{"compound": "Bi₂GeTe₄", "space_group": "R3̄m", "method": "r2SCAN+rVV10 and r2SCAN", "band center of the strongest IR absorption [cm^-1]": 31, "integrated molar absorption coefficient of the strongest IR band [km/mol]": 4927, "IR intensity summed over all modes [km/mol]": 5583, "highest infrared-active longitudinal optical mode frequency [cm^-1]": 155}
{"compound": "calcium fluoride CaF₂", "space_group": "Pnma", "measured": "CaF2 (Fm-3m): zone-centre LO phonon 482 cm⁻¹", "method": "r²SCAN", "band center of the strongest IR absorption [cm^-1]": 205, "integrated molar absorption coefficient of the strongest IR band [km/mol]": 205, "IR intensity summed over all modes [km/mol]": 850, "highest infrared-active longitudinal optical mode frequency [cm^-1]": 511}
{"compound": "NaZnHP₂O₇", "space_group": "P1̄", "method": "r²SCAN", "band center of the strongest IR absorption [cm^-1]": 2196, "integrated molar absorption coefficient of the strongest IR band [km/mol]": 4133, "IR intensity summed over all modes [km/mol]": 12208, "highest infrared-active longitudinal optical mode frequency [cm^-1]": 2341}
{"compound": "In₂Te₅(I)", "space_group": "Cc", "method": "r2SCAN+rVV10 and r2SCAN", "band center of the strongest IR absorption [cm^-1]": 53, "integrated molar absorption coefficient of the strongest IR band [km/mol]": 450, "IR intensity summed over all modes [km/mol]": 1341, "highest infrared-active longitudinal optical mode frequency [cm^-1]": 204}
{"compound": "1:2 ordered perovskite Ba₃CaNb₂O₉", "method": "r²SCAN", "band center of the strongest IR absorption [cm^-1]": 618, "integrated molar absorption coefficient of the strongest IR band [km/mol]": 3385, "IR intensity summed over all modes [km/mol]": 18843, "highest infrared-active longitudinal optical mode frequency [cm^-1]": 820}
{"compound": "Na3CrCl6", "space_group": "P-31c", "method": "r2SCAN+U and HSE06", "band center of the strongest IR absorption [cm^-1]": 308, "integrated molar absorption coefficient of the strongest IR band [km/mol]": 534, "IR intensity summed over all modes [km/mol]": 1405, "highest infrared-active longitudinal optical mode frequency [cm^-1]": 350}
{"compound": "Ba₂Ca(BO₃)₂", "space_group": "C2/m", "method": "r²SCAN", "band center of the strongest IR absorption [cm^-1]": 1228, "integrated molar absorption coefficient of the strongest IR band [km/mol]": 2534, "IR intensity summed over all modes [km/mol]": 8080, "highest infrared-active longitudinal optical mode frequency [cm^-1]": 1332}
{"compound": "sodium phosphide NaP₅", "space_group": "Pnma", "method": "r²SCAN", "band center of the strongest IR absorption [cm^-1]": 440, "integrated molar absorption coefficient of the strongest IR band [km/mol]": 86.3, "IR intensity summed over all modes [km/mol]": 495, "highest infrared-active longitudinal optical mode frequency [cm^-1]": 489}